Computed values

crystal, space group, case, theory, remark, binding energy (positive if they attract) (Fermi level at the conduction band's bottom) [eV]
monoclinic HfO2, P21/c, Sn on Hf's site next to interstitial N, hybrid DFT (HSE06), N_i(-3) can rearrange into a lower defect; the host may rearrange around N_i(-3); N_i can rearrange into a lower defect, -2.13